Computed values

A two-dimensional structure of Sc₂Ge₂S₅ was studied in PBE, where its ionisation energy equals 6.08 eV.

Within rSCAN, Ge3TiO8 in P-43m (remark: doubtful: it includes the strain energy of another functional's geometry) is found to have a formation energy of -1.71 eV/atom.